Calculated properties

PW6B95-D3(BJ)//ωB97X-D3(BJ) predicts that the exchange reaction SiHCl3(g) + Al(C2H5)3(g) → SiHCl2CH2CH3(g) + Al(C2H5)2Cl(g) (remark: not checked against measurements) has an activation enthalpy ΔH‡ at 298 K for the singlet pathway from isolated reactants of 38.8 kJ mol⁻¹. PW6B95-D3(BJ)//ωB97X-D3(BJ) gives SiF4 + Si2H6 → SiH3SiF3 + SiH3F (silylation, gas phase) (remark: not checked against measurements) an activation enthalpy ΔH‡ at 298 K for the singlet pathway from isolated reactants of 218.0 kJ mol⁻¹. ωB97M(2)//PBE0-D3(BJ) gives the gas-phase reaction Mo(NEt2)5 → MoH(NEt2)4 + EtN=CHMe (remark: not checked against measurements) a one-step enthalpy of the transition state relative to the reactants at 298 K of 164.9 kJ mol⁻¹. PBE0-D3(BJ)//ωB97X-D3(BJ) gives the addition RuO4(g) + H2O(g) → RuO3(OH)2(g) (remark: not checked against measurements) an activation enthalpy ΔH‡ at 298 K for the singlet pathway from isolated reactants of 123.0 kJ mol⁻¹. PW6B95-D3(BJ)//ωB97X-D3(BJ) predicts that the gas-phase reaction MoO2Br2 + B(OH)(OSiH3)2 → MoO2(OB(OSiH3)2)Br + HBr (second reactant: a molecular model of boron's hydroxyl; surface modeled: silica) (remark: not checked against measurements; another of the model's groups binds in the highest saddle, which may lie too low) has an activation enthalpy ΔH‡ at 298 K for the singlet pathway from isolated reactants of 55.8 kJ mol⁻¹. PBE0-D3(BJ)//ωB97X-D3(BJ) predicts that the homogeneous gas-phase protolytic reaction between SiCl(CH3)3 and CH3OH producing Si(CH3)3(OCH3) and HCl (remark: the same calculation in ωB97M-V missed its lab check on activation energies) has an activation enthalpy ΔH‡ at 298 K for the singlet pathway from isolated reactants of 92.4 kJ mol⁻¹. ωB97M(2)//PBE0-D3(BJ) gives the gas-phase reaction SiH2Me2 + H2O → SiH2Me(OH) + CH4 (remark: not checked against measurements; the barrier from the reactants' complex may be much higher) a H_TS − ΣH(separated reactants) at 298 K, one step of 193.0 kJ mol⁻¹. PW6B95-D3(BJ)//ωB97X-D3(BJ) predicts that the exchange reaction SiCl(CH3)3(g) + BH3(g) → SiHCl(CH3)2(g) + BH2CH3(g) (remark: not checked against measurements) has an activation enthalpy ΔH‡ at 298 K for the singlet pathway from isolated reactants of 38.5 kJ mol⁻¹. CCSD(T)//PBE0-D3(BJ) predicts that the gas-phase reaction POCl3 + H2O → POCl2(OH) + HCl (remark: not checked against measurements; the barrier from the reactants' complex may be much higher) has a H_TS − ΣH(separated reactants) at 298 K, one step of 161.9 kJ mol⁻¹. ωB97M-V//PBE0-D3(BJ) predicts that the gas-phase reaction TiH(NEt2)3 → Ti(NEt2)2 + HNEt2 (remark: not checked against measurements; the saddle lies below the separated products; the program warned about an electronic state; the products need a change of spin) has a one-step enthalpy of the transition state relative to the reactants at 298 K of 202.4 kJ mol⁻¹, a single-step Gibbs free energy barrier at 298 K and 1 bar of 200 kJ mol⁻¹, a single-step Gibbs free energy barrier at 500 K and 1 bar of 199 kJ mol⁻¹ and a single-step Gibbs free energy barrier at 700 K and 1 bar of 198 kJ mol⁻¹. ωB97M-V//PBE0-D3(BJ) gives the gas-phase reaction Ni(EtCp)2 + H2O → Ni(EtCp)(OH) + EtCpH (remark: not checked against measurements; the saddle lies below the separated products; the barrier from the reactants' complex may be much higher) a H_TS − ΣH(separated reactants) at 298 K, one step of 94.2 kJ mol⁻¹, a Δ‡G (one step, 298 K, 1 bar, from separated reactants) of 140 kJ mol⁻¹, a Δ‡G (one step, 500 K, 1 bar, from separated reactants) of 172 kJ mol⁻¹ and a Δ‡G (one step, 700 K, 1 bar, from separated reactants) of 204 kJ mol⁻¹. r²SCAN-D4//ωB97X-D3(BJ) predicts that the gas-phase protolysis Ir(MeCp)(chd) + HI → Ir(chd)I + MeCpH (MeCpH: 1-methylcyclopentadiene, chd: 1,3-cyclohexadiene) (remark: the same calculation in ωB97M-V missed its lab check on activation energies; the saddle lies below the separated products) has an activation enthalpy ΔH‡ at 298 K for the singlet pathway from isolated reactants of 62.1 kJ mol⁻¹.